DFT results

Ge₃Sn₄Si [I-42m] / WC (remark: doubtful: it includes the strain energy of another functional's geometry) / ΔE_mix vs. I-42m Ge₃Si₅ and I-42m Ge₃Sn₅ 24.38 meV atom⁻¹